DFT results

compound & symmetry & case & method & remark & smallest-magnitude principal value of the ¹⁷⁷Hf hyperfine tensor [MHz] & ¹⁷⁷Hf HFC principal value A$_{ii}$ (second largest in magnitude) [MHz] & principal component of A(¹⁷⁷Hf) with the largest absolute value [MHz] \\
\hline
monoclinic HfO$_2$ & No. 14 & O vacancy (V$_{O}$), charge +1, spin 1/2, on the O site with 3 Hf at a mean 2.08 Å, about C1 symmetry, nucleus: Hf with 7 O at 2.04 to 2.24 Å, 6.25 Å from the atom with the most spin & hybrid DFT (HSE06) & hardly checked against measurements for such a metal; the orbital term is left out, and may be large; the isotropic part lacks core polarization & 10.3 & 10.6 & 11.9 \\